First-principles data

crystal & system & functional & remark & quadrupole coupling C_Q of ¹⁷O [MHz] & field-gradient asymmetry η \\
\hline
InGaZnO$_4$ with an amorphous structure & O atom (bonded to 3 In and 1 Ga; to 3 In without the defect; 2.74 Å from the defect) at interstitial H (charge -1; as H on metal; nearest metals Ga at 1.8 Å, In at 1.9 Å, Ga at 2.7 Å, Zn at 3.0 Å and In at 3.1 Å) & r2SCAN & such values missed their lab check; a learned potential made the glass; usually not the lowest form at this charge; the sign means little, as η is near 1 & 3.46 & 0.97 \\